First-principles data

GGA-PBE run on KLiPtSe3 (C2/m, No. 12) finished: formation energy = -0.76 eV/atom
r²SCAN run on YPd2Al3 (P6/mmm, No. 191) finished: net magnetic moment = 0.00 μB/atom
r2SCAN+rVV10 run on Ba3Mg3Sb4 (I-43d, No. 220) finished: net magnetic moment = 0.00 μB/atom
GGA-PBE run on Li2NiO3 (C2/m, No. 12) finished: net magnetic moment = 0.00 μB/atom
GGA-PBE run on Li4Ir2GaPb (I-42d, No. 122) finished: formation energy = -0.29 eV/atom
GGA-PBE run on Ca3Au3Sb4 (I-43d) finished: volume = 26.2 Å³/atom
r²SCAN run on RbCeGa8 (Cmmm) finished: volume = 21.1 Å³/atom
r²SCAN run on CoZr2S4 (Cm) finished: net magnetic moment = 0.14 μB/atom
r²SCAN run on rhombohedral TiF3 finished: net magnetic moment = 0.25 μB/atom
r2SCAN fit to orders run on NaVP2S6 (P2/c, No. 13), transition: Néel finished: Curie-Weiss temperature by the fit to orders = -356 K
r2SCAN+rVV10 run on Cs2AuBr (P4/mmm) finished: density = 5.94 g/cm³, energy above competing phases = 9 meV/atom, cohesive energy = 2.89 eV/atom
HSE run on RbLi4Cl5 (I-4) finished: net magnetic moment = 0.00 μB/atom
r²SCAN run on ilmenite-type NiTiO3 finished: density = 5.13 g/cm³, energy above competing phases = -7 meV/atom, cohesive energy = 6.05 eV/atom; vs measured: density 5.08 g/cm³
HSE run on ordered Ga0.5Al0.5N (Pna21, No. 33) finished: calculated band gap = 4.41 eV
r²SCAN run on TlMnTe2 (R-3m, No. 166) finished: calculated band gap = 0.00 eV
r2SCAN+U fit to orders, mean field run on MnO (Pa-3, No. 205), transition: Néel finished: mean-field Néel temperature by the fit to orders = 714 K
r²SCAN run on LaPd3O6 (C2/m, No. 12) finished: largest atomic moment = 0.56 μB, magnetisation = 0.00 T, lead of parallel spins over the best other order = -6 meV per magnetic atom
r2SCAN+rVV10 run on Cu2ZnTiTe4 (I-42m, No. 121) finished: volume = 27.1 Å³/atom
GGA-PBE run on Cs4NaInTe4 (I222) finished: volume = 48.8 Å³/atom
r²SCAN run on Li4RuO4 (C2/m, No. 12) finished: volume = 10.2 Å³/atom
GGA-PBE run on Sc2FeIr3 (P-3m1, No. 164) finished: largest atomic moment = 3.24 μB, magnetisation = 0.53 T, size of the spin polarisation at Fermi level = 62 %, lead of parallel spins over the best other order = 21 meV per magnetic atom
r²SCAN run on Mn6Ir2N (I4/mmm, No. 139) finished: density = 10.32 g/cm³, cohesive energy = 4.70 eV/atom, states at Fermi level = 0.402 per eV per atom
r²SCAN run on RbAu4Pb (F-43m, No. 216) finished: density = 13.22 g/cm³, energy above competing phases = 149 meV/atom, cohesive energy = 2.92 eV/atom, states at Fermi level = 0.77 per eV per atom
r2SCAN+rVV10 run on LaGdI6 (R-3, No. 148) finished: density = 4.59 g/cm³, energy above competing phases = 104 meV/atom, cohesive energy = 3.73 eV/atom